Simulation summary

LiHfNO (No. 59) / DFT-PBEsol / electron effective mass 0.57 electron masses